First-principles data

Q: What does GGA-PBE give for orthorhombic Co2W2CS in No. 31?
A: The a is 3.914 angstrom, the b is 5.239 angstrom, the lattice parameter c is 6.769 angstrom, the calculated density is 12.67 g/cm³ and the average nearest-neighbor distance ⟨dNN⟩ is 2.031 angstrom.

Task: estimate the GGA-PBEsol result for TlPbCl2Br in Pmma (at 3 GPa).
Answer: a 14.22 angstrom, b 3.823 angstrom, lattice parameter c 5.677 angstrom, calculated density 6.051 g/cm³, average nearest-neighbor distance ⟨dNN⟩ 2.875 angstrom and shortest bond length from Cl to its first coordination sphere 2.808 angstrom